Calculated properties

gaseous WCp(NO), name: (cyclopentadienyl)(nitrosyl)tungsten by r²SCAN-D4//ωB97X-D3(BJ) (remark: not checked against measurements) => anion vertical detachment energy 1.54 eV
gaseous n-Si4H10, name: tetrasilane by r²SCAN-D4//ωB97X-D3(BJ) (remark: not checked against measurements) => anion vertical detachment energy 1.18 eV
gaseous GeH2(PMe3), name: dihydrido(trimethylphosphine)germanium by ωB97M-V//ωB97X-D3(BJ) (remark: not checked against measurements; the ion is at best metastable) => anion vertical detachment energy (the anion is in loosely held pieces) 1.22 eV
gaseous WCp, name: (cyclopentadienyl)tungsten by PBE0-D3(BJ)//ωB97X-D3(BJ) (remark: not checked against measurements; a ground state's spin is unsure) => anion vertical detachment energy 0.66 eV
gaseous PhOMe, name: anisole by B2GP-PLYP-D3(BJ)//ωB97X-D3(BJ) (remark: not checked against measurements; spin-contaminated; the ion is at best metastable) => anion vertical detachment energy (the anion is in loosely held pieces) 2.63 eV
gaseous C3F6, name: hexafluoropropene by r²SCAN-D4//ωB97X-D3(BJ) (remark: not checked against measurements) => anion vertical detachment energy 1.95 eV
gaseous Si(SiMe3)F3, name: trifluoro(trimethylsilyl)silane by PBE0-D3(BJ)//ωB97X-D3(BJ) (remark: not checked against measurements; the ion is at best metastable) => anion vertical detachment energy 1.11 eV
gaseous BCl(AsH3), name: (arsine)chloroboron by CCSD(T)//ωB97X-D3(BJ) (remark: not checked against measurements) => anion vertical detachment energy (the anion is rearranged) 0.90 eV
gaseous Ru(allyl), name: (allyl)ruthenium by r²SCAN-D4//ωB97X-D3(BJ) (remark: not checked against measurements; a ground state's spin is unsure; lacks the spin-orbit correction; not a one-electron transition, so may not be a spectrum's first strong band) => anion vertical detachment energy 0.48 eV
gaseous SOI2, name: diiodooxosulfur by r²SCAN-D4//ωB97X-D3(BJ) (remark: not checked against measurements; an electronic state is unsure) => anion vertical detachment energy 3.87 eV
gaseous Ir(C5Me5), name: (pentamethylcyclopentadienyl)iridium by B2GP-PLYP-D3(BJ)//ωB97X-D3(BJ) (remark: not checked against measurements) => anion vertical detachment energy 0.96 eV
gaseous NiH(dmap), name: (1-dimethylamino-2-propoxo)hydridonickel by B2GP-PLYP-D3(BJ)//ωB97X-D3(BJ) (remark: not checked against measurements; an electronic state is unsure) => anion vertical detachment energy 1.54 eV